Simulation summary

Compound & Symmetry & Case & Functional & Electron effective mass m* [m₀] \\
\hline
Zn$_4$S$_2$SeTe & P1, triclinic & P1 order with 58% unlike pairs & DFT (PBEsol) & 0.11 \\